First-principles data

zinc-blende GaAs, Ga–O complex (Ga$_{As}$–O$_{As}$), charge +1, C1 symmetry by RPBE at r²SCAN's lattice (remark: the ground state's spin is unsure; the cell may be too small) → average O–Ga bond length (3 bonds of the defect O, 64-site supercell, single k-point) 2.017 Å